amorphous In-Zn-O with In:Zn = 1:2, Zn atom (bonded to 4 O; 1.92 Å from the defect) at an O vacancy (charge +2; the missing O was bonded to 1 In and 3 Zn; nearest metals Zn at 1.9 Å, Zn at 2.3 Å, In at 2.3 Å, Zn at 2.6 Å and Zn at 2.9 Å) / r2SCAN meta-GGA (remark: not checked against measurements; a learned potential made the glass; without the cell's charged background, about 0.2 eV higher per unit of positive charge; with the core hole its sign may differ) / Zn 1s binding energy shift in the initial-state approximation, relative to the Zn mean in the pristine film: 0.17 eV / initial-state zinc 1s core-electron binding energy minus that of the same atom without the defect: -0.07 eV
amorphous Ga-Zn-O with Ga:Zn = 1:1, Zn atom (bonded to 3 O and 1 H; to 3 O without the defect; 1.70 Å from the defect) at an O vacancy holding one H (charge -1; as H on metal; the missing O was bonded to 1 Ga and 3 Zn; nearest metals Zn at 1.7 Å, Zn at 1.9 Å, Ga at 2.2 Å, Zn at 2.6 Å and Ga at 3.2 Å) / r2SCAN meta-GGA (remark: not checked against measurements; a learned potential made the glass; metals trap two of the electrons; without the cell's charged background, about 0.2 eV higher per unit of positive charge; with the core hole its sign may differ) / Zn 1s binding energy shift in the initial-state approximation, relative to the Zn mean in the pristine film: 0.15 eV / initial-state zinc 1s core-electron binding energy minus that of the same atom without the defect: -0.48 eV
amorphous In-Ga-Zn oxide (In:Ga:Zn = 1:3:6), Zn atom (bonded to 3 O and 1 H; to 4 O without the defect; 1.74 Å from the defect) at an O vacancy holding two H (charge 0; as two H on metals; the missing O was bonded to 4 Zn; nearest metals Zn at 1.8 Å, Zn at 2.1 Å, Zn at 2.4 Å, Zn at 2.8 Å and Ga at 3.4 Å) / r2SCAN meta-GGA (remark: not checked against measurements; a learned potential made the glass; with the core hole its sign may differ) / Zn 1s binding energy shift in the initial-state approximation, relative to the Zn mean in the pristine film: 0.38 eV / initial-state zinc 1s core-electron binding energy minus that of the same atom without the defect: 0.32 eV
amorphous Ga-Zn-O with Ga:Zn = 2:1, Zn atom (bonded to 4 O; 3.37 Å from the defect) at an O vacancy holding one H (charge +1; as H on metal; the missing O was bonded to 2 Ga and 2 Zn; nearest metals Zn at 1.9 Å, Ga at 1.9 Å, Zn at 2.4 Å, Ga at 2.4 Å and Zn at 3.4 Å) / r2SCAN meta-GGA (remark: not checked against measurements; a learned potential made the glass; without the cell's charged background, about 0.2 eV higher per unit of positive charge; with the core hole its sign may differ) / Zn 1s binding energy shift in the initial-state approximation, relative to the Zn mean in the pristine film: 0.17 eV / initial-state zinc 1s core-electron binding energy minus that of the same atom without the defect: 0.14 eV